Computed values

| crystal | symmetry | theory | remark | hole mass (harmonic mean over directions) [m_e] |
|---|---|---|---|---|
| sodium copper bromide Na3CuBr4 | #215 | PBE | doubtful | 4.388 |